SnCrTe3, sheet, on the lattice of GeCrTe3 by PW91 -> density of states within about 0.2 eV of the Fermi energy 0.171 states/eV per atom, spin polarisation near the Fermi level -40.32 %, maximum site-projected spin moment 3.406 Bohr magnetons
Zr$_2$Cd in I4/mmm by GGA-PBE -> density of states within about 0.2 eV of the Fermi energy 0.878 states/eV per atom, mean magnitude of the group velocity on the Fermi surface 3.316 10⁵ m/s, unscreened plasma energy averaged over polarisation directions 4.042 eV, ω$_p$ (basal plane) 4.105 eV, Drude plasma frequency for light polarized along c 3.913 eV, direction-averaged ρλ 13.52 10⁻¹⁶ Ω m²
WNbS$_4$ in P-6m2, on the lattice of WVS4 by LDA -> density of states within about 0.2 eV of the Fermi energy 0.404 states/eV per atom
RuAl3 in P4/mmm by GGA-PBE -> density of states within about 0.2 eV of the Fermi energy 0.304 states/eV per atom
CrMoN$_2$ in P-3m1, +3% biaxial strain in the (0001) plane by GGA-PBEsol (remark: doubtful) -> density of states within about 0.2 eV of the Fermi energy 0.729 states/eV per atom, mean magnitude of the group velocity on the Fermi surface 3.998 10⁵ m/s
AuIn in P4/mmm by GGA-PBEsol -> density of states within about 0.2 eV of the Fermi energy 0.261 states/eV per atom, mean magnitude of the group velocity on the Fermi surface 13.23 10⁵ m/s
Pt2Mo-type VNi$_2$ by GGA-PBE -> density of states within about 0.2 eV of the Fermi energy 0.847 states/eV per atom, mean magnitude of the group velocity on the Fermi surface 3.519 10⁵ m/s
FePtPdNi in Pmmm, +1.5% biaxial strain in the (010) plane, other dimensions held by GGA-PBEsol -> density of states within about 0.2 eV of the Fermi energy 0.906 states/eV per atom, mean magnitude of the group velocity on the Fermi surface 3.134 10⁵ m/s, spin polarisation near the Fermi level -56.42 %, maximum site-projected spin moment 3.158 Bohr magnetons, average in-plane stress (σ$_{xx}$ + σ$_{yy}$)/2 (tensile > 0) 6.712 GPa
AgP$_2$VSe$_6$ in C2 by rev-vdW-DF2 (remark: doubtful: the average over energy may be far from the value at the Fermi level itself, and can even change the other way) -> density of states within about 0.2 eV of the Fermi energy 0.495 states/eV per atom
TaNbCo6 in P-6m2, -0.75% uniaxial strain along [11-20] by GGA-PBE -> density of states within about 0.2 eV of the Fermi energy 0.984 states/eV per atom, energy relative to the unstrained structure 0.733 meV atom⁻¹, uniaxial stress (+ tensile, − compressive) -2.493 GPa
CSi3 in P-4m2 by GGA-PBEsol -> density of states within about 0.2 eV of the Fermi energy 0.152 states/eV per atom, mean magnitude of the group velocity on the Fermi surface 4.035 10⁵ m/s
CoO$_2$ (cobalt(IV) oxide), two-dimensional structure, +0.8% uniaxial strain in its plane, at right angles to a shortest lattice vector by r²SCAN (remark: doubtful: the run may have ended in a false, metastable or unconverged electronic or spin state) -> density of states within about 0.2 eV of the Fermi energy 0.656 states/eV per atom, spin polarisation near the Fermi level -99.97 %, maximum site-projected spin moment 0.738 Bohr magnetons